Formula  System  Method  Remark  Shortest pseudocubic lattice parameter [angstrom]  Second-longest pseudocubic lattice parameter [angstrom]  Largest pseudocubic lattice parameter [angstrom]
tetragonal (P42/nmc) Hf0.5Zr0.5O2  clamped to the polar phase's (001) plane at +1% biaxial strain, in its own lowest orientation, one quasi-random Hf16Zr16O64 cell  r2SCAN+rVV10  not checked against measurements  5.041  5.090  5.303
P21/c HfO2 with 6.25% of the cations replaced by Sc and 6.25% by Nb  fully relaxed Hf28Sc2Nb2O64 supercell, one special quasi-random structure  DFT (LDA)  not checked against measurements  5.036  5.131  5.203
cation–anion co-doped tetragonal Hf0.5Zr0.5O2 (P42/nmc) with V on 6.25% of cation sites and N on 3.12% of anion sites  fully relaxed Hf15Zr15V2O62N2 supercell, one special quasi-random structure  DFT (LDA)  not checked against measurements  5.010  5.017  5.129
monoclinic (P21/c) Hf0.5Zr0.5O2 with Sr on 3.12% of the cation sites and compensating vacancies on 1.56% of the O sites  clamped to the polar phase's (001) plane at -2% biaxial strain, in its own lowest orientation, one quasi-random Zr16Hf15SrO63 cell  DFT (LDA)  not checked against measurements  4.903  5.103  5.319
Pb-doped tetragonal (P42/nmc) HfO2 with Pb on 6.25% of cation sites and compensating vacancies on 3.12% of O sites  fully relaxed Hf30Pb2O62 supercell, one special quasi-random structure  DFT (PBEsol)  not checked against measurements; the tetragonal cell is distorted, and is tetragonal only on average  5.099  5.108  5.155
P42/nmc-phase HfO2 with 6.25% La and 3.12% Ce cation substitution, compensated by vacancies on 1.56% of the O sites  fully relaxed Hf29La2CeO63 supercell, one special quasi-random structure  r2SCAN+rVV10  not checked against measurements; the tetragonal cell is distorted, and is tetragonal only on average  5.111  5.133  5.159
In-substituted m-phase HfO2 (P21/c) with an In cation fraction of 6.25% and a compensating O-vacancy fraction of 1.56%  fully relaxed Hf30In2O63 supercell, one special quasi-random structure  r2SCAN+rVV10  not checked against measurements  5.104  5.180  5.275
tetragonal (P42/nmc) Hf0.75Zr0.25O2 with uncompensated O vacancies on 6.25% of the O sites  fully relaxed Hf24Zr8O60 supercell, one special quasi-random structure  DFT (r2SCAN)  not checked against measurements; the tetragonal cell is distorted, and is tetragonal only on average  5.065  5.072  5.181
polar orthorhombic (Pca21) Hf0.5Zr0.5O2 with La on 6.25% of the cation sites and compensating vacancies on 1.56% of the O sites  clamped to the polar phase's (001) plane at -2% biaxial strain, in its own lowest orientation, one quasi-random Hf15Zr15La2O63 cell  DFT (r2SCAN)  not checked against measurements  4.976  5.192  5.318
P21/c Hf0.5Zr0.5O2 with 12.5% of the cations replaced by Lu and 12.5% by Nb  fully relaxed Hf12Zr12Lu4Nb4O64 supercell, one special quasi-random structure  r2SCAN+rVV10  not checked against measurements  5.107  5.214  5.269
antipolar Pbca-Hf0.5Zr0.5O2 with 6.25% of the host cations replaced by calcium and 6.25% by tungsten  fully relaxed Hf14Zr14Ca2W2O64 supercell, one special quasi-random structure  r2SCAN+rVV10  not checked against measurements  5.020  5.077  5.236
ZrO2 + 6.25 at.% Si (cation basis), orthorhombic Pbca, antipolar  coherent with the (111) plane of the polar phase at +1% biaxial strain, in its own most stable orientation, one SQS supercell (Zr30Si2O64)  r2SCAN+rVV10  not checked against measurements  5.063  5.094  5.254
antipolar orthorhombic (Pbca) Hf0.5Zr0.5O2 with Gd on 12.5% of the cation sites and compensating vacancies on 3.12% of the O sites  stress-free, one quasi-random Hf14Zr14Gd4O62 cell  DFT (LDA)  not checked against measurements  5.040  5.087  5.186
monoclinic (P21/c) ZrO2 with Ge on 6.25% of the cation sites  clamped to the polar phase's (001) plane at 0% biaxial strain, in its own lowest orientation, one quasi-random Zr30Ge2O64 cell  DFT (r2SCAN)  not checked against measurements  5.053  5.304  5.318
Ni-doped tetragonal (P42/nmc) ZrO2 with Ni on 3.12% of cation sites and compensating vacancies on 1.56% of O sites  fully relaxed Zr31NiO63 supercell, one special quasi-random structure  DFT (LDA)  not checked against measurements  5.026  5.026  5.092
monoclinic P21/c Hf0.5Zr0.5O2 doped with 6.25% Ge on the cation sites  coherent with the (111) plane of the polar phase at +2% biaxial strain, in its own most stable orientation, one SQS supercell (Hf15Zr15Ge2O64)  r2SCAN+rVV10  not checked against measurements  4.949  5.141  5.284
tetragonal (P42/nmc) HfO2 with La on 6.25% of the cation sites, Sc on 6.25% of the cation sites and compensating vacancies on 3.12% of the O sites  stress-free, one quasi-random Hf28La2Sc2O62 cell  r2SCAN+rVV10  not checked against measurements; the tetragonal cell is distorted, and is tetragonal only on average  5.084  5.090  5.162
Sc-doped tetragonal (P42/nmc) Hf0.5Zr0.5O2 with Sc on 6.25% of cation sites and compensating vacancies on 1.56% of O sites  coherent with the (111) plane of the polar phase at -1% biaxial strain, in its own most stable orientation, one SQS supercell (Hf15Zr15Sc2O63)  r2SCAN+rVV10  not checked against measurements  5.062  5.066  5.165
HfO2:Al,Y (antipolar Pbca, Al = 6.25% of cations, Y = 6.25% of cations, compensating V_O = 3.12% of O sites)  fully relaxed Hf28Al2Y2O62 supercell, one special quasi-random structure  DFT (PBEsol)  not checked against measurements  5.011  5.049  5.197
polar orthorhombic (Pca21) ZrO2 with Ce on 6.25% of the cation sites  clamped to the polar phase's (001) plane at -3% biaxial strain, in its own lowest orientation, one quasi-random Zr30Ce2O64 cell  DFT (LDA)  not checked against measurements  4.892  5.072  5.294
antipolar Pbca-ZrO2 with 3.12% of the host cations replaced by lutetium and 3.12% by niobium  fully relaxed Zr30LuNbO64 supercell, one special quasi-random structure  DFT (PBEsol)  not checked against measurements  5.021  5.072  5.248
Hf0.5Zr0.5O2 + 12.5 at.% Si (cation basis), orthorhombic Pbca, antipolar  fully relaxed Hf14Zr14Si4O64 supercell, one special quasi-random structure  DFT (PBEsol)  not checked against measurements  5.004  5.050  5.194
antipolar Pbca ZrO2 with a cation-site Si fraction of 6.25% and an uncompensated O-site vacancy fraction of 1.56%  fully relaxed Zr30Si2O63 supercell, one special quasi-random structure  DFT (r2SCAN)  not checked against measurements  5.037  5.104  5.248
antipolar orthorhombic (Pbca) HfO2 with Ce on 12.5% of the cation sites, with the dopants clustered on neighbouring sites  no external stress, supercell composition Hf28Ce4O64  DFT (r2SCAN)  -  5.067  5.120  5.267
Lu-doped tetragonal (P42/nmc) ZrO2 with Lu on 12.5% of cation sites and compensating vacancies on 3.12% of O sites  fully relaxed Zr28Lu4O62 supercell, one special quasi-random structure  DFT (LDA)  not checked against measurements  5.051  5.058  5.076
P42/nmc-phase ZrO2 with 6.25% Y and 3.12% Ce cation substitution, compensated by vacancies on 1.56% of the O sites  fully relaxed Zr29Y2CeO63 supercell, one special quasi-random structure  DFT (LDA)  -  5.060  5.070  5.098
vacancy-compensated P42/nmc ZrO2 with 12.5 cation% Y and 3.12% of the O sites empty (dopants filling adjacent cation layers in sequence, layer normal along c of the polar phase)  no external stress, supercell composition Zr28Y4O62  DFT (PBEsol)  -  5.115  5.129  5.135
O-deficient Sn-doped monoclinic ZrO2 (P21/c), 6.25% of cations replaced by Sn and 1.56% of O sites vacant without charge compensation  fully relaxed Zr30Sn2O63 supercell, one special quasi-random structure  r2SCAN+rVV10  not checked against measurements  5.113  5.232  5.293
polar orthorhombic (Pca21) Hf0.5Zr0.5O2 with Gd on 6.25% of the cation sites and compensating vacancies on 1.56% of the O sites  coherent with the (111) plane of the polar phase at +3% biaxial strain, in its own most stable orientation, one SQS supercell (Hf15Zr15Gd2O63)  r2SCAN+rVV10  not checked against measurements  5.128  5.140  5.330
Be-substituted m-phase HfO2 (P21/c) with a Be cation fraction of 3.12% and a compensating O-vacancy fraction of 1.56%  coherent with the (001) plane of the polar phase at -2% biaxial strain, in its own most stable orientation, one SQS supercell (Hf31BeO63)  DFT (LDA)  not checked against measurements  4.892  5.078  5.284
antipolar orthorhombic (Pbca) Hf0.5Zr0.5O2 with La on 12.5% of the cation sites, Ti on 6.25% of the cation sites and compensating vacancies on 3.12% of the O sites  stress-free, one quasi-random Hf13Zr13La4Ti2O62 cell  DFT (PBEsol)  not checked against measurements  5.069  5.145  5.267
Lu-doped tetragonal (P42/nmc) ZrO2 with Lu on 6.25% of cation sites and compensating vacancies on 1.56% of O sites  coherent with the (111) plane of the polar phase at -2% biaxial strain, in its own most stable orientation, one SQS supercell (Zr30Lu2O63)  DFT (r2SCAN)  not checked against measurements; the tetragonal cell is distorted, and is tetragonal only on average  5.089  5.098  5.221